crystal, symmetry, case, method, result
Ga3PAs2, #156, uniaxial [0001] strain of +1.5%, HSE06, calculated lowest direct bandgap 1.595 eV
L12 ZrRh3, -, ε_biax = +2.4% in the (111) plane, PET-MAD-S 1.6 (machine-learned potential), lowest q = 0 optical phonon frequency ν_opt (minus sign if imaginary) 128.8 cm⁻¹